DFT results

## LuCo2Ge2 (I4/mmm), +3% uniaxial strain along [001]
HISS results
density of electronic states g(E) within roughly 0.2 eV on either side of the Fermi level: 0.201 states/eV per atom
elastic strain energy: 8.909 meV per atom
uniaxial stress (tension positive): 6.167 GPa

## Li2PbTe3 (Imm2)
DFT (PBEsol) results
formation enthalpy: -0.4 eV per atom

## Pb4GeSe2Te3 (R3m)
DFT (PBEsol) results
remark: doubtful
κ_L perpendicular to c at 300 K: 0.993 W/m-K

## MgAl2TiO6 (R3), -3.6% uniaxial strain along [0001]
evGW0@PBEsol results
computed band gap E_g: 6.4 eV

## lead tungstate (PbWO4) (I4_1/a), on the lattice of CaWO4
ωB97X results
computed minimum vertical band gap: 8.606 eV
measured: unstrained PbWO4 (scheelite, I41/a): band gap 3.9 eV

## Ba2Rh2Si5Ge (Amm2)
r2SCAN meta-GGA results
density of electronic states g(E) within roughly 0.4 eV on either side of the Fermi level: 0.384 states/eV per atom
maximum zone-centre vibrational frequency of the computational cell: 339.2 cm^-1
ΔE_mix vs. I4mm BaRhGe3 and I4mm BaRhSi3: -9.451 meV per atom

## MgYPt4 (F-43m)
r2SCAN meta-GGA results
Hill-averaged Poisson ratio: 0.324
v_L (polycrystal): 4.435 km/s
v_t (polycrystal): 2.261 km/s
elastic Debye temperature θ_D: 288.4 K

## Cd3ZnS3Te (Pm)
HSE06 hybrid DFT results
minimum first-shell coordination distance d_min of S: 2.338 Å
longest S–neighbour distance in the first coordination sphere: 2.570 Å

## AgZr2Sn (I4/mmm)
MACE-MPA-0 (machine-learned potential) results
bulk modulus K: 106 GPa

## AgCuBr6 (R-3)
r2SCAN meta-GGA results
formation enthalpy: -0.3 eV per atom

## KNaTeBr6 (P312), +1% uniaxial strain along [11-20], other dimensions held
DFT (PBEsol) results
mean clamped-ion dielectric constant: 3.508
directionally averaged long-wavelength refractive index: 1.873

## Ba2IrCu (R3m), +1.5% biaxial strain in the (0001) plane
DFT (PBEsol) results
density of electronic states g(E) within roughly 0.2 eV on either side of the Fermi level: 0.442 states/eV per atom
mean Fermi speed: 2.745 10⁵ m/s
elastic strain energy: 4.591 meV per atom
average in-plane stress (σ_xx + σ_yy)/2 (tensile > 0): 1.445 GPa